DFT results

Q: What does r2SCAN+D3(BJ)-ATM give for BiGaO3 in Cm?
A: The calculated energy gap is 2.64 eV.